We ran r2SCAN+rVV10 on the reaction [C4H9S]* + Mo(NtBu)2(NMe2)2 → NMe2* + [C4H9S]Mo(NtBu)2(NMe2) (Mo(NtBu)2(NMe2)2 = bis(tert-butylimido)bis(dimethylamido)molybdenum) at a full inhibitor layer of butanethiol (bound by BuSH → C4H9S* + ½ H2; 6.1 per nm²), less one molecule per cell, on clean W(110) (1.48 nm² surface unit cell) (remark: not checked against measurements; from a constrained structure, not a true saddle; the reference layer relaxed to a lower form) and found that its apparent barrier (transition state vs. separated reactants) is 6.95 eV and its energy barrier with respect to the adsorbed state is 7.71 eV.

When the reaction Rh(acac)3 → Rh(acac)2* + acac* (Rh(acac)3 = tris(acetylacetonato)rhodium) at a full inhibitor layer of aniline (bound by aniline → C6H6N* + ½ H2; 1.9 per nm²) on clean Ru(0001) (1.57 nm² surface unit cell) is calculated with r2SCAN+rVV10 (remark: not checked against measurements), the apparent barrier (transition state vs. separated reactants) is 1.21 eV, the energy barrier with respect to the adsorbed state is 2.23 eV, the change in transition-state energy on inhibition, inhibited minus uninhibited, most favourable site on each surface is 4.67 eV and the reaction energy to the adsorbed products, relative to the separated reactants is -0.35 eV.

We ran r2SCAN+rVV10 on the reaction MoCl5 → MoCl4* + Cl* at a full inhibitor layer of phenol (bound by phenol → C6H5O* + ½ H2; 5.6 per nm²) on clean TiN(100) (1.78 nm² surface unit cell) (remark: not checked against measurements; the top may be a constrained point on the way into the layer) and found that its apparent barrier (transition state vs. separated reactants) is 3.46 eV and its change in transition-state energy on inhibition, inhibited minus uninhibited, most favourable site on each surface is 9.08 eV.

We ran HSE06-D3(BJ)//r2SCAN+rVV10 on the reaction O-H* + Ru(tmm)(CO)3 → O-Ru(CO)3(tmm·H)* (Ru(tmm)(CO)3 = tricarbonyl(trimethylenemethane)ruthenium) at a full inhibitor layer of 1,3-diisopropylimidazol-2-ylidene (bound by IiPr + H* → C9H17N2*; 0.7 per nm²) on methylated a-SiO2 slab modeling SiOCH, bearing 2.8 Si-CH3 groups and 1.4 OH groups per nm² (1.45 nm² surface unit cell) (remark: not checked against measurements; one patch of a glass that a learned potential made; the slab may have a lower form) and found that its apparent barrier (transition state vs. separated reactants) is 2.19 eV, its energy barrier with respect to the adsorbed state is 2.82 eV, its change in transition-state energy on inhibition, inhibited minus uninhibited, most favourable site on each surface is 1.75 eV and its reaction energy to the adsorbed products, relative to the separated reactants is 1.13 eV.

When the reaction HfCl4 → HfCl3* + Cl* at a full inhibitor layer of benzotriazole (bound by benzotriazole + OH* → C6H4N3* + H2O; 4.2 per nm²), less one molecule per cell, on non-crystalline HfO2 with 6.7 surface OH groups per square nanometer (1.19 nm² surface unit cell) is calculated with ωB97M-V//r2SCAN+rVV10 (remark: not checked against measurements; from a constrained structure, not a true saddle; one patch of a glass that a learned potential made; the top may be a constrained point on the way into the layer), the apparent barrier (transition state vs. separated reactants) is -0.49 eV and the change in transition-state energy on inhibition, inhibited minus uninhibited, most favourable site on each surface is 2.06 eV.

We ran rev-vdW-DF2//r2SCAN+rVV10 on the reaction Ru(tmm)(CO)3 → Ru(tmm)(CO)2* + CO* (Ru(tmm)(CO)3 = tricarbonyl(trimethylenemethane)ruthenium) at a full inhibitor layer of (dimethylamino)dimethyl(octyl)silane (bound by SiMe2(nOct)(NMe2) → SiC12H28N* + ½ H2; 1.3 per nm²) on clean Cu(111) (1.48 nm² surface unit cell) (remark: not checked against measurements; the inhibitors move aside, over an unknown barrier; the top may be a constrained point on the way into the layer) and found that its apparent barrier (transition state vs. separated reactants) is 0.60 eV and its change in transition-state energy on inhibition, inhibited minus uninhibited, most favourable site on each surface is 0.65 eV.